Calculated properties

* Zn2MgO3 in Cc, #9, -4.5% axial strain in the [001] direction: rigid-ion Morse (force field) strain energy 5.958 meV per atom, uniaxial tensile stress (negative in compression) -2.474 GPa